{"formula": "Ru(0001) (clean surface)", "case": "reaction MoCl5 → MoCl4* + Cl* at a full inhibitor layer of aniline (bound by aniline → C6H6N* + ½ H2; 1.9 per nm²), A = 1.57 nm² per cell", "xc": "optB88-vdW//r2SCAN+rVV10", "remark": "not checked against measurements; other bonds change too; the inhibitors move aside, over an unknown barrier", "reaction energy with the products still adsorbed, referenced to the separated reactants [eV]": -4.70}
{"formula": "amorphous InGaZnO4 with 6.9×10¹⁴ OH/cm²", "case": "reaction HfCl4 → HfCl4* (between the inhibitors) at a full inhibitor layer of (dimethylamino)trimethylsilane (bound by SiMe3(NMe2) + H* → SiC3H9* + C2H7N; 3.4 per nm²), less one molecule per cell,, A = 1.16 nm² per cell", "xc": "ωB97M-V//r2SCAN+rVV10", "remark": "not checked against measurements; one patch of a glass that a learned potential made; the slab has a lower form", "reaction energy with the products still adsorbed, referenced to the separated reactants [eV]": -2.44}
{"formula": "amorphous Si3N4 film surface with NH2 and NH site densities of 4.3 and 4.3 nm⁻², respectively", "case": "reaction [C5H7O2]* + RuCpEt(CO)2 → [C5H7O2]Ru(C5H5)Et(CO)* + CO (RuCpEt(CO)2 = dicarbonyl(cyclopentadienyl)(ethyl)ruthenium) at a full inhibitor layer of acetylacetone (enol) (bound by Hacac + NH2* → C5H7O2* + NH3; 3.4 per nm²), less one molecule per cell,, A = 1.16 nm² per cell", "xc": "rev-vdW-DF2//r2SCAN+rVV10", "remark": "not checked against measurements; its edge-sharing tetrahedra may be unusually reactive; one patch of a glass that a learned potential made; the separated products may be too high; the slab has a lower form", "reaction energy including product desorption, relative to the separated reactants [eV]": 1.15}
{"formula": "ZrN(100) at zero adsorbate coverage", "case": "etch step NF3(g) → 3 F (each on 1 Zr) + N (on 1 N and 2 Zr) (NF3 breaking its N-F bond), surface area of 1.36 nm² per cell", "xc": "rev-vdW-DF2//r2SCAN+rVV10", "remark": "not checked against measurements", "reaction energy with the separated reactants as the zero of energy [eV]": -11.94}